crystal; symmetry; system; theory; remark; formation energy [eV]
ScLiSn intermetallic; F-43m; neutral Va_Sc, 24-atom host supercell, chemical potentials taken from the elemental phases; PET-MAD-S 1.6 (machine-learned potential); -; 0.42
yttrium scandium aluminum nitride YSc3AlN5; Cm; neutral N_i, 30-atom host supercell, chemical potentials taken from the elemental phases; r²SCAN; -; 1.82
Na6O2BrCl; Fm-3m; neutral Br_Cl, 40-atom host supercell, chemical potentials taken from the elemental phases; PBE+D3; doubtful: it includes the strain energy of another functional's geometry; 0.24
magnesium zinc oxide Mg3ZnO4; Pmm2; neutral Cu_i, biaxially strained by +0.75% in the (010) plane ({0001} in hexagonal notation), cell of 32 atoms, elemental reference states; MS2; doubtful: it includes the strain energy of another functional's geometry; 4.51
HfZr3O8; P-42m; neutral O vacancy (next to 1 Hf and 1 Zr), 24-atom cell, from the pure elements; MACE-MPA-0+D3(BJ) (machine-learned potential); -; 6.04
cobalt nickel silicide CoNiSi4; Pmmn; neutral Si_Co, 24-atom host supercell, chemical potentials taken from the elemental phases; LDA; doubtful: it includes the strain energy of another functional's geometry; 3.66
C (carbon); R-3m; neutral Va_C (site 1 of 2), 36-atom host supercell, chemical potentials taken from the elemental phases; rev-vdW-DF2; -; 7.84
In3GaO6; R3; neutral In vacancy (site 1 of 3), 40-atom cell, from the pure elements; SevenNet-l3i5 (machine-learned potential); -; 7.47
Ga4P3As; Amm2; neutral Va_P (site 2 of 2), 32-atom host supercell, chemical potentials taken from the elemental phases; r²SCAN+D3(BJ); doubtful: it includes the strain energy of another functional's geometry; 3.92
SnSSe; -; neutral S-on-Sn antisite (next to 2 S and 4 Se) in a sheet, 36-atom cell, from the pure elements; r²SCAN; doubtful: it includes the strain energy of another functional's geometry; 2.95
Ga4Se3S; P3m1; neutral Ga-on-Se antisite (site 1 of 6), 48-atom cell, from the pure elements; PBE+D3(BJ); -; 3.13
gallium aluminum nitride Ga2AlN3; P63mc; neutral F_i, 36-atom host supercell, chemical potentials taken from the elemental phases; GGA-PBE; -; 0.60
indium antimonide-I; -; neutral Li_i, 32-atom supercell, Sb-rich conditions; GGA-PBEsol; doubtful; -0.59
Sn2GeSi9; P31m; neutral Ge_i, 36-atom host supercell, chemical potentials taken from the elemental phases; revPBE; doubtful: it includes the strain energy of another functional's geometry; 2.86
SiGe3; P-4m2; neutral Cu_i, 32-atom supercell, Si-rich conditions; r²SCAN; -; 2.10
magnesium zinc oxide MgZn2O3; Pmm2; neutral Va_Zn (site 1 of 3), 24-atom host supercell, chemical potentials taken from the elemental phases; GGA-PBEsol; -; 5.75